Measurements on BaSnO3 (cubic perovskite, Pm-3m) find an electron mass of 0.19 m_e (film, 1.6e+19 carriers per cm³, n-type, at or below this carrier density). PBE gives perovskite barium stannate an electron band mass of 0.13 m0.

PBEsol predicts that AlAgSeS (space group I2_12_12_1, orthorhombic) (superlattice period 1 + 1) has an electron band mass of 0.17 m0.